According to r2SCAN+rVV10, YMn2O4 in I4_1/a, tetragonal (remark: not the ground state) has a magnetic moment of 1.0 μB/atom.
According to SevenNet-l3i5+D3(BJ) (machine-learned potential), Pb2ScNbO6 in Amm2, orthorhombic has a shear modulus (Hill average) of 43.86 GPa, a Young's modulus (Hill average) of 115.5 GPa, a Poisson's ratio (Hill average) of 0.317, a longitudinal speed of sound in a polycrystal of 4.620 km/s, a transverse speed of sound in a polycrystal of 2.392 km/s and an elastic Debye temperature of 330.4 K.